Simulation summary

At the HISS level, S substituting for O near the interface of amorphous HfO$_2$ on single-layer MoS$_2$ (d = 1.2 Å from interface 1 into a-HfO$_2$, local coordination 3 × Hf) (remark: one site in one model; shallow levels aren't counted; includes a wider rearrangement of the stack; a more oxidized form may be more stable; a charge that is stable in HSE06 wasn't tried in r2SCAN) shows a stable charge q (E$_F$ at the ML MoS$_2$ VBM) of 6 e and a most stable charge state for E$_F$ at the CBM of single-layer MoS$_2$ of 0.00 e.